Computed values

- non-crystalline (La$_{2}$O$_{3}$)$_{0.449}$(ZrO$_{2}$)$_{0.377}$(HfO$_{2}$)$_{0.174}$: r2SCAN+rVV10 (remark: a learned potential made the glass) density 6.446 g/cm³, Young's modulus 99.1 GPa, mean coordination of the cations 6.59, mean bond length 2.355 Å, formation energy -3.72 eV/atom
- amorphous Si95N5 at 2.297 g/cm³: r2SCAN with HSE06's shift (remark: a learned potential made the glass; this method failed a lab check: refractive index) refractive index at 633 nm 4.263
- amorphous Zr80Nb20 oxide: r2SCAN with HSE06's shift (remark: a learned potential made the glass) calculated Tauc gap 4.41 eV, refractive index at 633 nm 2.210
- non-crystalline Sb$_{37}$Te$_{63}$: r2SCAN with HSE06's shift (remark: a learned potential made the glass) refractive index at 1550 nm 4.776